Q: What does r2SCAN meta-GGA give for Rb$_5$Hf$_2$Cl$_{13}$ (C2/m)?
A: The volume is 32.6 Å³/atom.

Task: estimate the DFT (PBEsol) result for Pb$_2$DyTaO$_6$ (C2).
Answer: volume 14.4 Å³/atom

Q: What does r2SCAN meta-GGA give for NiZnAl$_2$ (Fm-3m)?
A: The volume is 13.0 Å³/atom.

Task: estimate the r²SCAN+rVV10 result for ThAl$_3$ (P6$_3$/mmc).
Answer: volume 21.1 Å³/atom

Q: What does r2SCAN meta-GGA give for LaPdO2Cl (Pnma)?
A: The volume is 17.7 Å³/atom.

Q: What does r²SCAN+rVV10 give for Cs2Ni3P3 (P-6m2)?
A: The volume is 22.3 Å³/atom.

Q: What does vdW-DF-cx give for AcSI (P4/nmm)?
A: The volume is 32.3 Å³/atom.

Task: estimate the r2SCAN meta-GGA result for PrBiO$_3$ (Pnma).
Answer: volume 16.9 Å³/atom